Simulation summary

BaAlSnH, slab model of the (11-20) surface, thickness ≈ 11 Å, indices referred to the ordered cell, F substituted for the outermost H by DFT (r2SCAN) → theoretical smallest direct gap 0.709 eV
CdZn2S3 [P31m, #157] by DFT (r2SCAN) → theoretical smallest direct gap 2.180 eV
ScInSe2 [R3m, #160], (11-20) facet, 9.6 Å thick film by hybrid DFT (HSE06) → theoretical smallest direct gap 1.419 eV
CdTe [Pbca, #61], (010) facet, 13.8 Å thick film by HISS+SOC → theoretical smallest direct gap 2.194 eV; vs measured: bulk CdTe (zincblende, F-43m): band gap 1.56 eV (300 K)
Mg2AgAlSe4 [I-42m, #121], (100) facet, 5.9 Å thick film by hybrid DFT (HSE06) → theoretical smallest direct gap 2.327 eV
Cd5SSe4 [I-4, #82], (100) facet, 4.8 Å thick film by vdW-DF2 → theoretical smallest direct gap 1.752 eV
BaPdO3 [C2/m, #12] by HISS+SOC → theoretical smallest direct gap 4.300 eV
Zn5SSe2Te2 [Cm, #8], (010) facet, 8.2 Å thick film by HISS → theoretical smallest direct gap 3.202 eV